Simulation summary

NH₂/NH-terminated amorphous Si₃N₄ (4.3 NH₂/nm², 4.3 NH/nm²), reaction N-H* + SiH3Me → N-SiH2Me* + H2 (SiH3Me = methylsilane), 1.16 nm² periodic slab, gas held at 10 Pa by transition-state theory on optB88-vdW//r2SCAN+rVV10 (remark: r2SCAN+rVV10 missed its lab check on sticking probabilities; its edge-sharing tetrahedra may be unusually reactive; one patch of a glass that a learned potential made; the slab has a lower form) → log10 of the net turnover frequency in s⁻¹ at 150 °C, neglecting competing reactions -12.4, log10 of the net turnover frequency in s⁻¹ at 250 °C, neglecting competing reactions -10.2, log10 of the net turnover frequency in s⁻¹ at 350 °C, neglecting competing reactions -8.7, log10 of the net turnover frequency in s⁻¹ at 450 °C, neglecting competing reactions -7.6
H₂O adsorbed on bare hexagonal La₂O₃(0001), molecular adsorption, coverage 0.83 nm⁻² by RPA+rSE@PBEsol//r2SCAN+rVV10 (remark: not checked against measurements) → adsorption energy (negative if bound) -0.63 eV
gas-phase reaction Cu(dmap)2 + H2 → CuH(dmap) + Hdmap, dmap: 1-dimethylamino-2-propoxo by transition-state theory on ωB97M(2)//PBE0-D3(BJ) (remark: not checked against measurements; the saddle lies below the separated products; oxidative addition wasn't searched) → log10 of the pseudo-first-order rate coefficient (s⁻¹) at 200 °C under 100 Pa of the co-reactant -8.6, log10 of the pseudo-first-order rate coefficient (s⁻¹) at 300 °C under 100 Pa of the co-reactant -6.5, log10 of the pseudo-first-order rate coefficient (s⁻¹) at 400 °C under 100 Pa of the co-reactant -5.0
a-SiO₂ with a surface OH coverage of 4.1 per nm², reaction Hthd → thd* + H* (by O-H scission, opening one of the surface's Si-O bonds; Hthd = 2,2,6,6-tetramethyl-3,5-heptanedione (enol)), supercell area of 1.45 nm² by HSE06-D3(BJ)//r2SCAN+rVV10 (remark: not checked against measurements; one patch of a glass that a learned potential made; the slab has a lower form) → reaction energy with the products still adsorbed and the surface annealed, referenced to the separated reactants -0.63 eV